{"formula": "orthorhombic Hf₃Co₃Ni₃In₂Ga", "sg": "Imm2", "xc": "DFT-r2SCAN", "ρ [g/cm^3]": 11.09, "average nearest-neighbor distance ⟨dNN⟩ [Å]": 2.633, "a [Å]": 4.373, "b lattice parameter [Å]": 13.12, "lattice constant c [Å]": 6.199, "mean In–neighbor distance (8 nearest neighbors) [Å]": 2.712}
{"formula": "cubic NaSrCdBi", "sg": "F-43m", "xc": "DFT-r2SCAN", "ρ [g/cm^3]": 5.772, "average nearest-neighbor distance ⟨dNN⟩ [Å]": 3.430, "a [Å]": 7.922, "average nearest-neighbor distance at the 8-coordinate Cd site [Å]": 3.430}
{"formula": "tetragonal RhAu", "sg": "P4/mmm", "xc": "DFT-r2SCAN", "ρ [g/cm^3]": 15.79, "average nearest-neighbor distance ⟨dNN⟩ [Å]": 2.799, "mean Au–neighbor distance (12 nearest neighbors) [Å]": 2.815, "mean Rh–neighbor distance (12 nearest neighbors) [Å]": 2.815}
{"formula": "monoclinic Sb₂PS₂", "sg": "C2/m", "xc": "r2SCAN+D3(BJ)", "ρ [g/cm^3]": 4.794, "average nearest-neighbor distance ⟨dNN⟩ [Å]": 2.412, "a [Å]": 10.67, "b lattice parameter [Å]": 3.884, "lattice constant c [Å]": 12.39, "∠(a, c) of the conventional cell [deg]": 114.0}
{"formula": "monoclinic TaSn₃S₅Se₃", "sg": "Pm", "xc": "rVV10", "ρ [g/cm^3]": 5.209, "average nearest-neighbor distance ⟨dNN⟩ [Å]": 2.588, "a [Å]": 5.966, "b lattice parameter [Å]": 3.734, "lattice constant c [Å]": 13.37, "∠(a, c) of the conventional cell [deg]": 91.05}
{"formula": "cubic BN", "case": "-1% uniaxial strain parallel to [001]", "lab value": "unstrained BN (zincblende, F-43m): density = 3.4 g/cm³ (technical-grade ceramic, approximate guide value)", "xc": "DFT-r2SCAN", "ρ [g/cm^3]": 3.527, "average nearest-neighbor distance ⟨dNN⟩ [Å]": 1.560, "min. B–1NN distance [Å]": 1.560, "maximum distance from B to its first-shell neighbors [Å]": 1.560, "strain averaged over the two transverse directions [%]": 0.182}
{"formula": "tetragonal Mg₂ZrPt₃", "sg": "P4/mmm", "xc": "DFT-r2SCAN", "ρ [g/cm^3]": 12.23, "average nearest-neighbor distance ⟨dNN⟩ [Å]": 2.762, "a [Å]": 3.055, "lattice constant c [Å]": 10.55, "average nearest-neighbor distance at the 12-coordinate Zr site [Å]": 2.932}
{"formula": "rhombohedral Ca₂PtRh₃", "sg": "R-3m", "xc": "DFT-r2SCAN", "ρ [g/cm^3]": 9.075, "average nearest-neighbor distance ⟨dNN⟩ [Å]": 2.811, "a [Å]": 5.308, "lattice constant c [Å]": 13.14, "average nearest-neighbor distance at the 6-coordinate Rh site [Å]": 2.660}
{"formula": "tetragonal Ga₄SiGeTe₂", "sg": "I-4", "xc": "DFT-r2SCAN", "ρ [g/cm^3]": 5.038, "average nearest-neighbor distance ⟨dNN⟩ [Å]": 2.492, "a [Å]": 5.934, "lattice constant c [Å]": 11.88, "mean Si–neighbor distance (4 nearest neighbors) [Å]": 2.403, "mean Ge–neighbor distance (4 nearest neighbors) [Å]": 2.435}
{"formula": "orthorhombic ordered In₀.₅Al₀.₅Sb", "sg": "Cmmm", "xc": "DFT-PBEsol", "ρ [g/cm^3]": 6.203, "average nearest-neighbor distance ⟨dNN⟩ [Å]": 2.838, "a [Å]": 5.944, "b lattice parameter [Å]": 8.497, "lattice constant c [Å]": 4.084, "average nearest-neighbor distance at the 6-coordinate Al site [Å]": 2.853}
{"formula": "tetragonal HfPdZn₄", "sg": "P4/mmm", "xc": "DFT-r2SCAN", "ρ [g/cm^3]": 9.963, "average nearest-neighbor distance ⟨dNN⟩ [Å]": 2.665, "a [Å]": 3.021, "lattice constant c [Å]": 9.977, "average nearest-neighbor distance at the 14-coordinate Pd site [Å]": 2.800}
{"formula": "orthorhombic Ti₃HfC₃N", "sg": "Amm2", "xc": "DFT-r2SCAN", "ρ [g/cm^3]": 7.297, "average nearest-neighbor distance ⟨dNN⟩ [Å]": 2.165, "a [Å]": 3.112, "b lattice parameter [Å]": 6.223, "lattice constant c [Å]": 8.744, "average nearest-neighbor distance at the 6-coordinate Hf site [Å]": 2.234}